We ran r2SCAN+rVV10 on a-Si0.39Ca0.27B0.21Al0.13O0.88N0.453 (remark: a learned potential made the glass) and found that its mean bond length is 1.945 Å and its formation energy is -2.381 eV/atom. We ran r2SCAN+rVV10 on a-B53C30Si17 (1.852 g/cm3) (remark: a learned potential made the glass) and found that its mean bond length is 1.784 Å, its formation energy is 0.409 eV/atom and its pressure is -6.809 GPa. We ran r2SCAN+rVV10 on a-Si0.68Sr0.24B0.08O0.545N0.784 (remark: a learned potential made the glass) and found that its mean bond length is 2.031 Å and its formation energy is -1.895 eV/atom. When a-Si0.53Mg0.24B0.23O1.301N0.23 is calculated with r2SCAN+rVV10 (remark: a learned potential made the glass), the mean bond length is 1.717 Å and the formation energy is -2.560 eV/atom.